DFT results

We ran r2SCAN meta-GGA on Ta2Nb2CN3 (11-20) (P-3m1) (4.6 Å film) and found that its electron work function is 4.08 eV.

We ran vdW-DF3-opt1 on orthorhombic Cu3Ge (001) (9.0 Å film) and found that its electron work function is 4.75 eV. Measurements on Cu3Ge (Pmmn) find a work function of 4.47 eV (epitaxial film on sapphire, average value, Kelvin probe force microscopy).

We ran DFT (PBEsol) on La3PSe2 (001) (Immm) (6.4 Å film) (remark: doubtful) and found that its electron work function is 2.69 eV.

When MgGa2SiAs4 (100) (I-42m) (5.8 Å film) is calculated with r2SCAN meta-GGA, the electron work function is 4.62 eV.

When YGa6 (101) (P4/nbm) (11.6 Å film) is calculated with DFT-LDA, the electron work function is 4.30 eV.

When W2Fe3P (10-10) (P63/mmc) (12.3 Å film) is calculated with r2SCAN meta-GGA, the electron work function is 4.72 eV.

We ran r2SCAN meta-GGA on the (010) surface of K2N2F (C2/m) (7.6 Å film) and found that its electron work function is 1.03 eV.

We ran DFT (PBEsol) on the (110) surface of ScTiCo2 (Fm-3m) (4.3 Å film) and found that its electron work function is 3.68 eV.